H diffusion along the Σ5(310)[001] STGB in fcc Cu | RPBE (remark: the same calculation in r2SCAN missed its lab check) | segregation energy from its most stable site in bulk Cu (negative if bound): -0.19 eV